optB88-vdW predicts that monoclinic SnPbGe₃SiN₈ (space group Pm, No. 6) has a mean atomic volume of 13.8 Å3/atom.

DFT-PBE predicts that orthorhombic InGa₃PAs₃ (space group Pmm2, No. 25) has a mean atomic volume of 24.4 Å3/atom.